Formula	Symmetry	System	Functional	Remark	Surface formation energy [J/m²]
Si2CGe(11-20)	R3m, rhombohedral	7.1 Å thick film	PET-OMat-S (machine-learned potential)	-	1.09
rock-salt SnTe	Fm-3m	(110) surface, 9.0 Å film	PET-MAD-S 1.6 (machine-learned potential)	-	0.22
ilmenite LiNbO3(0001)	-	18.5 Å thick film	GGA-PBEsol	doubtful: it includes the strain energy of another functional's geometry	0.31
AlSb	F-43m	(110) surface, 15.2 Å film	LDA	-	0.71
MnSiSb2(11-20)	P3m1, trigonal	8.1 Å thick film	LDA	doubtful: it includes the strain energy of another functional's geometry	0.42
ordered NiGe0.5Si0.5(100)	P21, monoclinic	18.2 Å thick film	GGA-PBE	doubtful: it includes the strain energy of another functional's geometry	0.36
cesium carbide (CsC8)	P6/mmm, hexagonal	(10-10) slab, 12.9 Å thick film	GGA-PBEsol	-	2.62
strontium silver arsenide (SrAg2As2)	P4/nmm, tetragonal	(100) slab, 8.8 Å thick film	revPBE+D3(BJ)	-	1.26
TiPtSi	Pnma	(010) surface, 7.6 Å film	GGA-PBEsol	doubtful: it includes the strain energy of another functional's geometry	2.66
magnesium antimonide (MgSb2)	P21/m, monoclinic	(001) slab, 8.4 Å thick film	GGA-PBE	-	0.35
HfTiC	Cmmm	(010) surface, 11.5 Å film	r²SCAN	-	2.69
gold thallium selenide (AuTlSe2)	I-4m2, tetragonal	(100) slab, 3.7 Å thick film	PET-OMAD-S (machine-learned potential)	doubtful: the cells may differ in a second way, such as a distortion that only some of them made, so their differences needn't come from the stated change	0.25
niobium tungsten silicide (NbW2Si6)	Fmmm, orthorhombic	(001) slab, 20.5 Å thick film	rev-vdW-DF2	doubtful: it includes the strain energy of another functional's geometry	2.61
B3N2As(100)	Imm2, orthorhombic	8.6 Å thick film	MACE-MPA-0 (machine-learned potential)	-	0.00
TiWNi4 intermetallic	C2/m, monoclinic	(100) slab, 3.9 Å thick film	GGA-PBEsol	-	2.90
delta-HfN(001)	-	13.6 Å thick film	rev-vdW-DF2	doubtful: it includes the strain energy of another functional's geometry	1.88